Calculations on a surface Ir atom (bonded to 9 Ir, and to Cl of the adsorbate; 1.2 Å below the adsorbate-free surface's top heavy atom; one of 2 alike) beside reacted SiH2Cl2 (split into ClHSi (on Ir and O), OH (with O from the slab, with no bond to the surface) and Cl (on Ir)) on Ir(111), with a quarter layer of O in fcc hollows (2×2) (coverage 0.98 per nm²) with r2SCAN+rVV10 (remark: other products may be lower) yield a lower end of the Ir–Ir bond-length range of 2.69 Å, a longest Ir–Ir bond length of 2.75 Å and an interatomic distance of the Ir-Cl bond (substrate to adsorbate) of 2.46 Å.